We ran GGA-PBEsol on the (110) surface of Co<sub>3</sub>PdNi<sub>2</sub> in P4/mmm (5.3 Å film) and found that its vacuum work function is 4.91 eV. When In incorporated on the Sn sublattice (site 2 of 2) in ZrTaSn<sub>2</sub>S<sub>8</sub> in P2/m (1 in 4) is calculated with HSE06+D3(BJ), the ΔE<sub>sub</sub> is 0.23 eV. When the (10-10) surface of Zr<sub>3</sub>PtCu<sub>2</sub>Al<sub>3</sub> in P-62m (11.4 Å film) is calculated with HSE12s, the density of states within about 0.2 eV of the Fermi energy is 0.416 states/eV per atom. When KZrF<sub>5</sub> in Immm is calculated with r²SCAN+D3(BJ)+SOC (remark: doubtful), the effective mass of electrons is 2.85 mₑ. When Mn incorporated on the Ta sublattice in trirutile-type NiTa<sub>2</sub>O<sub>6</sub> (1 in 8) is calculated with r2SCAN meta-GGA (remark: doubtful: the moment doesn't fit the electron count, so bands are partly filled on this k-mesh), the total spin magnetic moment of the cell is 10.8 μ_B and the largest atomic spin magnetic moment is 2.675 μ_B. We ran r2SCAN meta-GGA on a neutral Ag vacancy (site 1 of 2) in Ag<sub>2</sub>SnAsSe<sub>4</sub> in P1 (32-atom cell) (remark: doubtful: the cells may differ in a second way, such as a distortion that only some of them made, so their differences needn't come from the stated change) and found that its density of states within about 0.4 eV of the Fermi energy is 0.275 states/eV per atom. We ran HSE06 hybrid DFT on ZnCdHg<sub>4</sub>Se<sub>2</sub>Te<sub>4</sub> in C2 and found that its effective mass of electrons is 0.31 mₑ. When H<sub>4</sub>Mn<sub>2</sub>P<sub>2</sub>SO<sub>9</sub> in P1 (far pair) is calculated with r2SCAN meta-GGA (remark: not the ground state), the total spin magnetic moment of the cell is 16 μ_B and the largest atomic spin magnetic moment is 3.792 μ_B. We ran HSE12s on a thin film exposing the (100) face of AgIn (about 13 Å thick (on the ordered crystal's own axes), with Bi for the outermost In) and found that its vacuum work function is 4.23 eV. When a neutral Se-on-Te antisite (next to 1 Hf and 2 Zr) in HfZrSe3Te in Pm (24-atom cell) is calculated with r²SCAN+D3(BJ), the average outward breathing displacement of the defect's nearest neighbours is -0.042 Å and the largest host-atom relaxation distance is 0.071 Å. When SmN in Fm-3m is calculated with MACE-MPA-0 (machine-learned potential), the bulk modulus is 151 GPa. When the (10-10) surface of YSc2S3 in P-3m1 (12.9 Å film) is calculated with HSEsol+SOC, the density of states within about 0.2 eV of the Fermi energy is 0.405 states/eV per atom. We ran DFT-LDA on BaMg<sub>2</sub>AgSi in I4mm (remark: doubtful: it includes the strain energy of another functional's geometry) and found that its E<sub>f</sub> is -0.31 eV/atom. We ran DFT-LDA on the (100) surface of Ta4AlSi in I422 (6.2 Å film) and found that its density of states within about 0.2 eV of the Fermi energy is 1.191 states/eV per atom. We ran GW (G0W0@r²SCAN) on Rb<sub>3</sub>KH<sub>4</sub> in Pm-3m and found that its computed maximum gap around the Fermi energy is 5.060 eV and its computed HOMO-LUMO gap is 5.060 eV. We ran GGA-PBEsol on Ni<sub>8</sub>Ga<sub>2</sub>Sb in C2/m and found that its atomic volume is 11.7 Å³ per atom. When a neutral Nb vacancy in ScSi2NbO8 in I-4 (48-atom cell, from the pure elements) is calculated with r2SCAN meta-GGA, the ΔE<sub>f</sub> is 17.72 eV. When a neutral Se vacancy (site 1 of 6) in TaPt<sub>3</sub>Se<sub>6</sub>Te<sub>2</sub> in P3m1 (36-atom cell) is calculated with r²SCAN+D3(BJ), the average outward breathing displacement of the defect's nearest neighbours is 0.405 Å and the largest host-atom relaxation distance is 0.451 Å. When Al incorporated on the Sn sublattice in Au<sub>2</sub>Cu<sub>2</sub>Sn in P4/mbm (1 in 6) is calculated with r2SCAN meta-GGA, the ΔE<sub>sub</sub> is -0.41 eV. We ran GGA-PBEsol on a (100) film of ZrMo4 (about 7 Å thick ({210} on the underlying cubic axes), with W for the outermost Mo) and found that its vacuum work function is 4.54 eV. We ran r2SCAN meta-GGA on a sheet of ZrTi2Sn2Se10 in C2/m (2 layers) and found that its E<sub>vac</sub> − E<sub>CBM</sub> is 5.48 eV. When the (100) surface of BaAuZnGa2 in I-4m2 (9.2 Å film) is calculated with r2SCAN meta-GGA, the average nearest-neighbor distance is 2.744 Å, the film thickness (nucleus to nucleus) is 7.140 Å and the shortest interatomic distance is 2.523 Å. When Y substituting for Hf in HfNb3O6 in R-3 (1 in 4) is calculated with MS-B86bl (remark: doubtful: it includes the strain energy of another functional's geometry), the ΔE<sub>sub</sub> is 0.45 eV. When the (110) surface of Mg<sub>3</sub>Sc<sub>4</sub>Cu in P4/mmm (11.5 Å film) is calculated with r2SCAN meta-GGA, the average nearest-neighbor distance is 2.940 Å, the film thickness (nucleus to nucleus) is 9.370 Å and the shortest interatomic distance is 2.618 Å.